Calculated properties

When ZrSn₂S₄Se₂ (Cm, #8) (+2.4% uniaxial strain along [010], other dimensions held) is calculated with DFT (LDA), the electron effective mass is 0.79 electron masses.
When BaCuPTe₄ (I4̄, #82) is calculated with LAK, the electron effective mass is 1.20 electron masses.
We ran DFT-PBEsol on HgMg₂S₂Se (P3m1, #156) and found that its electron effective mass is 0.11 electron masses.
We ran DFT (LDA) on Rb₂SeCl₆ (Fm3̄m, #225) and found that its electron effective mass is 0.58 electron masses.
We ran rev-vdW-DF2 on GaS (R3̄m, #166) (+2.4% uniaxial strain along [11-20]) and found that its electron effective mass is 0.17 electron masses.
We ran r2SCAN+D3(BJ) on Sr₃Bi₂Se₆ (R3̄m, #166) (+2.4% uniaxial strain along [1-100], other dimensions held) and found that its electron effective mass is 0.30 electron masses.
We ran r2SCAN+D3(BJ) on RbCl₂ (I4/mmm, #139) and found that its electron effective mass is 1.43 electron masses.
When MgCd₂SSe₂ (Cm, #8) is calculated with SCAN, the electron effective mass is 0.16 electron masses.
We ran DFT-PBEsol on BaSrS₂O₈ (P3̄m1, #164) and found that its electron effective mass is 0.66 electron masses.
When tetragonal ZrO₂ is calculated with GLLB-SC, the electron effective mass is 1.03 electron masses.
When ordered Mg₀.₂₅Hg₀.₇₅S (C2/m, #12) is calculated with SG4 (remark: doubtful), the electron effective mass is 0.44 electron masses.
When Mn₂GeSe₄ (I4̄2m, #121) is calculated with DFT-PBEsol, the electron effective mass is 0.81 electron masses.